Computed values

| formula | symmetry | functional | remark | formation energy [eV per atom] |
|---|---|---|---|---|
| TaPd2 | Immm | r2SCAN+SOC | doubtful: it includes the strain energy of another functional's geometry | -0.46 |